First-principles data

According to GW (G₀W₀@r2SCAN), neutral antisite P on the Co sublattice (P_Co) in dittmarite-type KH2CoPO5 (supercell of 40 atoms) has a theoretical gap between filled and empty levels of 1.526 eV.